| crystal | system | theory | remark | average defect scattering rate of 2 THz phonons from mass contrast alone [ns⁻¹] | average defect scattering rate of 3 THz phonons from mass contrast alone [ns⁻¹] | average defect scattering rate of 4 THz phonons from mass contrast alone [ns⁻¹] | average defect scattering rate of 6 THz phonons from mass contrast alone [ns⁻¹] | average defect scattering rate of 8 THz phonons from mass contrast alone [ns⁻¹] | average defect scattering rate of 12 THz phonons from mass contrast alone [ns⁻¹] |
|---|---|---|---|---|---|---|---|---|---|
| β-silicon carbide | Ge-on-C substitution, q = +2, S = 2/2, without phonon–carrier scattering, n_def = 1×10²⁰ cm⁻³ | r2SCAN + T-matrix and Boltzmann transport | this method missed its lab check on dopants that give free carriers; leaves out scattering by the defect's spin or reorientation; rough, as its electronic state depends on the k-points | 0.35 | 2.3 | 11 | 190 | 120 | 59 |